Computed values

MgAgAs-type TiPtGe, Ge-site Mo, 12.5% Mo substitution by GGA-PBEsol → M_tot per cell 2 μ_B, largest local spin magnetic moment μ_spin 0.921 μ_B
LaRhPdSbAs, (100) film, about 9 Å thick (on the ordered crystal's own axes), with Ir for the outermost Rh by rMGGAC → density of states N(E) averaged over approximately EF ± 0.2 eV 0.514 states/eV per atom
AgF2H (space group R-3m), (11-20) surface, 9.2 Å film by GGA-PBEsol → surface energy σ 0.19 J m⁻²
Cs4RhO4 (space group C2/m), (010) surface, 13.2 Å film by DFT-LDA → computed energy gap 0.00 eV
tetragonal Ag12Zn3Ga (space group P4/mmm, #123), neutral Zn on the Ag site (site 1 of 5), 32 atoms per supercell, pure elements as reference by MACE-MPA-0 (machine-learned potential) → energy of formation -0.04 eV
monoclinic ordered Sb2S0.5Te2.5 (space group Cm, #8), 2D sheet, layer count 1 by HSE06+D3 → cleaving energy 0.25 J m⁻²
orthorhombic CaTi2O4 (space group Cmcm, #63), Ca-site Cr, substituted fraction x = 1/6 by HSE (remark: doubtful: the cells may be in different spin or electronic states, so their differences needn't come from the stated change) → density of states N(E) averaged over approximately EF ± 0.4 eV 0.047 states/eV per atom
monoclinic ordered Ge2.5Si0.5C (space group Pm, #6) by HSE (remark: doubtful: it includes the strain energy of another functional's geometry) → E_f 0.57 eV per atom